[HSE06] CuIn4AlSe8 (P-42m): lowest Γ-point phonon frequency excluding acoustic modes (imaginary reported as negative) = 44.74 cm-1
[r2SCAN] Y6Zn4InGa (C2/m): lowest Γ-point phonon frequency excluding acoustic modes (imaginary reported as negative) = 70.13 cm-1